[rev-vdW-DF2] cleavage of one H atom from adsorbed CHNH to form CNH* and H* on the Sc/Si termination of ScSi(010) (axes chosen so that c < a < b) (remark: this method missed its lab check): barrier height from the adsorbed reactant to the transition state = 0.87 eV